When rhombohedral ordered In₀.₄Ga₀.₆As (112̄0) in R3m, No. 160 (slab thickness = 6.2 Å) is calculated with LDA (remark: doubtful: it includes the strain energy of another functional's geometry), the γ_surf is 0.72 J/m².

When the (010) surface of NbVO5 in Cm (5.6 Å film) is calculated with LDA (remark: doubtful: it includes the strain energy of another functional's geometry), the γ_surf is 0.65 J/m².

When the (11-20) surface of CaCuAlSb2 in P3m1 (6.6 Å film) is calculated with PBEsol, the γ_surf is 0.57 J/m².

When a (112̄0) slab of hexagonal AlZr intermetallic in P6̄m2, No. 187 (slab thickness = 10.8 Å) is calculated with PBE, the γ_surf is 1.25 J/m².

When the (100) surface of InGa2Al2Sb5 in Imm2 (4.5 Å film) is calculated with PET-OMAD-S+D3(BJ) (machine-learned potential), the γ_surf is 0.70 J/m².

We ran PBE on a (110) slab of tetragonal NbBi intermetallic in I4₁md, No. 109 (slab thickness = 8.2 Å) and found that its γ_surf is 0.75 J/m².

When a (110) slab of tetragonal CoCu₃ intermetallic in P4/mmm, No. 123 (slab thickness = 5.2 Å) is calculated with MACE-MPA-0 (machine-learned potential), the γ_surf is 1.62 J/m².

We ran PBE on the (11-20) surface of InGaPAs in R3m (10.4 Å film) and found that its γ_surf is 0.57 J/m².

We ran PET-OMat-S (machine-learned potential) on the (11-20) surface of InAl2P3 in P3m1 (4.0 Å film) and found that its γ_surf is 0.59 J/m².

We ran SevenNet-0 (machine-learned potential) on the (11-20) surface of MgZnO2 in P3m1 (9.9 Å film) and found that its γ_surf is 1.13 J/m².

When a (001) slab of tetragonal TiNbN₂ (titanium niobium nitride) in I4₁/amd, No. 141 (slab thickness = 10.7 Å) is calculated with PBE (remark: doubtful: it includes the strain energy of another functional's geometry), the γ_surf is 1.21 J/m².

When a (010) slab of orthorhombic Ca₂PdCd intermetallic in Amm2, No. 38 (slab thickness = 4.2 Å) is calculated with revPBE (remark: doubtful: it includes the strain energy of another functional's geometry), the γ_surf is 0.49 J/m².

We ran PBEsol on a (001) slab of eta carbide (Fe₂C) (slab thickness = 5.6 Å) and found that its γ_surf is 2.96 J/m².

When trigonal ordered Mg₀.₇₅Zn₀.₂₅O (112̄0) in P3m1, No. 156 (slab thickness = 4.9 Å) is calculated with WC (remark: doubtful: it includes the strain energy of another functional's geometry), the γ_surf is 1.44 J/m².

When zinc-blende ZnSe (110) in F4̄3m, No. 216 (slab thickness = 10.0 Å) is calculated with SevenNet-l3i5 (machine-learned potential), the γ_surf is 0.37 J/m². As measured, it has a surface energy of 0.6 J/m² ((110) face, fracture energy, fracture experiments).

We ran r²SCAN on the (010) surface of GeSiO4 in P21/c (8.7 Å film) (remark: doubtful: it includes the strain energy of another functional's geometry) and found that its γ_surf is 1.26 J/m².

When cubic NiSiAs (110) in F4̄3m, No. 216 (slab thickness = 7.9 Å) is calculated with r²SCAN (remark: doubtful: it includes the strain energy of another functional's geometry), the γ_surf is 0.57 J/m².

When monoclinic W₃Ge₂Si₄ (100) in C2/m, No. 12 (slab thickness = 5.9 Å) is calculated with LDA, the γ_surf is 2.57 J/m².

When rutile SnO₂ (001) in P4₂/mnm, No. 136 (slab thickness = 8.0 Å) is calculated with PET-OMAD-S (machine-learned potential), the γ_surf is 2.05 J/m².

When rock-salt TiN (001) (slab thickness = 16.8 Å) is calculated with RPBE (remark: doubtful: it includes the strain energy of another functional's geometry), the γ_surf is 0.86 J/m².

When orthorhombic PtPdGeSi (100) in Pmn2₁, No. 31 (slab thickness = 7.2 Å) is calculated with PBEsol, the γ_surf is 1.53 J/m².

When a (100) slab of tetragonal HfO₂ (hafnium oxide) in P4₂/nmc, No. 137 (slab thickness = 7.1 Å) is calculated with PBEsol, the γ_surf is 1.20 J/m².

When a (101̄0) slab of hexagonal MgS (magnesium sulfide) in P6₃mc, No. 186 (slab thickness = 7.0 Å) is calculated with PBE, the γ_surf is 0.58 J/m².

We ran SevenNet-0 (machine-learned potential) on a (001) slab of orthorhombic MoFe₂B₄ (molybdenum iron boride) in Immm, No. 71 (slab thickness = 18.8 Å) and found that its γ_surf is 2.27 J/m².